Computed values

When CuNO3 (R-3c) is calculated with r2SCAN meta-GGA, the ρ_calc is 4.21 g/cm3, the energy relative to the most stable decomposition products is 164 meV/atom and the cohesive energy Ec is 3.73 eV per atom.

When CsHf12Ga3C6Bi6 (P-62m, no. 189) is calculated with r²SCAN+rVV10, the ρ_calc is 10.45 g/cm3, the energy relative to the most stable decomposition products is 2 meV/atom, the cohesive energy Ec is 6.17 eV per atom and the density of states at the Fermi level is 0.39 per eV per atom.

When GeV2O6 (P42/mnm, no. 136) is calculated with r²SCAN+U, the ρ_calc is 5.18 g/cm3 and the energy relative to the most stable decomposition products is 2 meV/atom.

We ran r2SCAN meta-GGA on L12 Pt3V (spin-paired calculation) and found that its ρ_calc is 18.01 g/cm3, its cohesive energy Ec is 5.84 eV per atom and its density of states at the Fermi level is 1.898 per eV per atom.

When TaHf3C4 (Pm-3m, no. 221) is calculated with r2SCAN meta-GGA, the ρ_calc is 13.13 g/cm3, the energy relative to the most stable decomposition products is 15 meV/atom, the cohesive energy Ec is 8.19 eV per atom and the density of states at the Fermi level is 0.18 per eV per atom.

We ran r2SCAN meta-GGA on Ca2SrN2 (C2/m, no. 12) and found that its ρ_calc is 3.23 g/cm3, its energy relative to the most stable decomposition products is 33 meV/atom and its cohesive energy Ec is 3.94 eV per atom.

When ZrScN2 (P4/nmm, no. 129) is calculated with r2SCAN meta-GGA, the ρ_calc is 5.82 g/cm3, the energy relative to the most stable decomposition products is 13 meV/atom, the cohesive energy Ec is 6.92 eV per atom and the density of states at the Fermi level is 0.22 per eV per atom.

Experiment gives RuTa (L1_0, P4/mmm) a density of 14.83 g/cm³. We ran r2SCAN meta-GGA on RuTa (P2/m, no. 10) and found that its ρ_calc is 14.83 g/cm3, its energy relative to the most stable decomposition products is -42 meV/atom, its cohesive energy Ec is 7.55 eV per atom and its density of states at the Fermi level is 0.25 per eV per atom.